transition-state theory on rev-vdW-DF2//r2SCAN+rVV10 run on α-cristobalite SiO2(101) with 4.9 single silanols per nm², reaction O-Ti(C5H5)(NMe2)2* + H2O → O-Ti(C5H5)(NMe2)(OH)* + HNMe2 (co-reactant's ligand exchange; following O-H* + TiCp(NMe2)3 → O-Ti(C5H5)(NMe2)2* + HNMe2; the grafted Ti is bonded to one O of the surface), 1.63 nm² cell (remark: r2SCAN+rVV10 missed its lab check on barriers; a higher saddle may lie on the way; a lower path may exist) finished: base-10 log of the elementary-step rate constant, in s⁻¹, from the adsorbed initial state at 300 °C = 5.6, base-10 log of the elementary-step rate constant, in s⁻¹, from the adsorbed initial state at 400 °C = 6.7
transition-state theory on rev-vdW-DF2//r2SCAN+rVV10 run on H-Ge(100) surface (2×1, 1 H on each dimer atom), etch step (*Ge)GeCl3 → *GeCl + GeCl2(g) (GeCl2 leaving; once the site has reacted with 2 HCl), simulation box with 1.28 nm² in-plane area (remark: r2SCAN+rVV10 missed its lab check on barriers; the products lie above the transition state) finished: barrier-crossing rate constant at 25 °C, expressed as log10(k/s⁻¹) = 4.2, barrier-crossing rate constant at 250 °C, expressed as log10(k/s⁻¹) = 8.2, barrier-crossing rate constant at 600 °C, expressed as log10(k/s⁻¹) = 10.3
transition-state theory on HSE06-D3(BJ)//r2SCAN+rVV10 run on H-covered Si(001)-2×1 with unrebonded SB steps, reaction SnH4(g) + H* → SnH3* + H2(g) (exchange with a surface group; the molecule's Sn atom gives one of its own H atoms to the leaving group, and takes the surface's) at a surface Si atom at a step's edge, slab model with a 4.73 nm² lateral cell (remark: not checked against measurements) finished: log10[k(800 °C)/s⁻¹], starting from the adsorbed state = 3.9
transition-state theory on RPBE//r2SCAN+rVV10 run on amorphous Si₃N₄ slab bearing 4.3 NH₂ and 4.3 NH per square nanometer of surface, etch step (*N)SiF3 + HCl(g) → *NH + SiClF3(g) (HCl breaking the last Si-N back bond; once the site has reacted with 2 HF), at the silicon atom originally bound to fluorine at 1.58, 1.58 and 1.58 Å and to nitrogen at 1.67 Å, with the 1.67 Å bond being cleaved, 1.16 nm² slab model (remark: r2SCAN+rVV10 missed its lab check on barriers; a higher saddle may lie on the way; a proton is already shared or passed in the adsorbed state; its edge-sharing tetrahedra may be unusually reactive; one patch of a glass that a learned potential made; one site of one small amorphous model; the surface is metastable, as it has a lower form; this method's largest rise lies between other states) finished: log base 10 of the per-second reaction rate constant of the adsorbed species at 25 °C = -9.4, log base 10 of the per-second reaction rate constant of the adsorbed species at 250 °C = -0.1, log base 10 of the per-second reaction rate constant of the adsorbed species at 600 °C = 4.9